Calculated properties

o-hafnium oxide (Pca2<sub>1</sub>, no. 29), C-Ti pair (C<sub>O</sub>–Ti<sub>Hf</sub>), charge +1, spin 1/2, on the O site with 3 Hf at a mean 2.10 Å, about C1 symmetry, nucleus: Hf with 7 O at 2.09 to 2.27 Å, 3.11 Å from the atom with the most spin / DFT-HSE06 (remark: this charge is never the stable one; the electron may be partly the host's own) / net spin on the atom (in its Voronoi cell): 0.009 electrons / net s spin on the atom (in its PAW sphere): 0.001 electrons / net p spin on the atom (in its PAW sphere): 0.001 electrons / net d spin on the atom (in its PAW sphere): 0.008 electrons